Task: estimate the PET-MAD-S 1.6 (machine-learned potential) result for neutral antisite magnesium on the aluminum sublattice (MgAl) in Mg6ZnAl (space group #12) (32-atom supercell, elemental reference states).
Answer: E_f 0.0 eV

Q: What does DFT-PBEsol give for a neutral indium vacancy defect (VIn) (site 1 of 6) in In6NPAs4 (space group #6) (24-atom supercell, elemental reference states)?
A: The E_f is 3.3 eV.

Task: estimate the r2SCAN+D3(BJ) result for a neutral platinum vacancy defect (VPt) (site 2 of 3) in HfPt3S3Se5 (space group #8) (24-atom supercell, elemental reference states).
Answer: E_f 3.8 eV

Task: estimate the r2SCAN+SOC result for a neutral aluminum vacancy defect (VAl) (5-fold site) in La2AuZn4Al3 (space group #115) (30-atom supercell, elemental reference states) (remark: doubtful: it includes the strain energy of another functional's geometry).
Answer: E_f 1.6 eV

Task: estimate the r2SCAN+rVV10 result for a neutral oxygen interstitial (O_{i}) in Ge8S3Se5 (space group #1) (32-atom supercell, elemental reference states).
Answer: E_f -0.7 eV

Task: estimate the DFT-PBEsol result for neutral antisite iron on the zirconium sublattice (FeZr) in ZrFe (space group #221) (Zr-rich environment, 32 atoms per supercell) (remark: doubtful: the cells may be in different spin or electronic states, so their differences needn't come from the stated change).
Answer: E_f 1.9 eV

Q: What does r2SCAN+D3(BJ)-ATM give for a neutral oxygen interstitial (O_{i}) in In2Ga5PAs6 (space group #160) (42-atom supercell, elemental reference states) (remark: doubtful: it includes the strain energy of another functional's geometry)?
A: The E_f is -1.2 eV.

Task: estimate the DFT-PBEsol result for a neutral silicon vacancy defect (VSi) in inverse Heusler Fe2CoSi (space group #216) (32-atom supercell, elemental reference states).
Answer: E_f 3.9 eV